First-principles data

crystal & space group & functional & result \\
\hline
Zr5Ga3 & P63/mcm & r2SCAN meta-GGA & A({0001})/A$_{total}$ from the Wulff construction 1.7 % \\
monoclinic AlCs$_{3}$Te$_{3}$ & P2$_{1}$/c & HSE06 hybrid DFT & theoretical E$_{g}$^dir 3.12 eV; theoretical fundamental gap including spin–orbit effects 2.93 eV \\
Ti2SnO6 & P42/mnm & r2SCAN meta-GGA & stabilisation energy of the self-trapped hole relative to the delocalised hole 0.195 eV; single-particle level of the hole polaron measured from the VBM 1.18 eV \\
monoclinic MgNiO$_{6}$Si$_{2}$ & C2/c & r2SCAN meta-GGA & calculated density 3.91 g cm⁻³; energy relative to competing phases 17 meV per atom; cohesive energy 5.92 eV/atom \\